Simulation summary

- Ni2AgZn3 [P4/mmm]: r2SCAN bare plasma frequency ωpl 6.51 eV, RMS Fermi velocity 8.00 ×10⁵ m/s, ρ·λ 10.2 ×10⁻¹⁶ Ω m², lowest plasma frequency ωp 6.02 eV, maximum Drude plasma frequency 7.38 eV, ρλ along the most favorable axis 9.20 ×10⁻¹⁶ Ω m²
- MgPd5 [Cmmm]: r2SCAN bare plasma frequency ωpl 4.78 eV, RMS Fermi velocity 3.49 ×10⁵ m/s, ρ·λ 10.1 ×10⁻¹⁶ Ω m², lowest plasma frequency ωp 3.98 eV, maximum Drude plasma frequency 5.25 eV, ρλ along the most favorable axis 8.16 ×10⁻¹⁶ Ω m²
- TiNiPt2 [P4/mmm]: r2SCAN bare plasma frequency ωpl 2.57 eV, RMS Fermi velocity 5.10 ×10⁵ m/s, ρ·λ 43.9 ×10⁻¹⁶ Ω m², lowest plasma frequency ωp 2.35 eV, maximum Drude plasma frequency 2.67 eV, ρλ along the most favorable axis 41.4 ×10⁻¹⁶ Ω m²
- Zr2FeSi [Amm2]: r2SCAN bare plasma frequency ωpl 2.08 eV, RMS Fermi velocity 2.35 ×10⁵ m/s, ρ·λ 28.7 ×10⁻¹⁶ Ω m², lowest plasma frequency ωp 1.31 eV, maximum Drude plasma frequency 2.64 eV, ρλ along the most favorable axis 18.6 ×10⁻¹⁶ Ω m²